Formula	System	Theory	Shortest bond length between an As atom of the adsorbate and an Cu atom of the surface [Å]
AsMe3 adsorbed on bare Cu(111)	intact molecule, surface coverage 1.14 nm^-2	vdW-DF2	2.51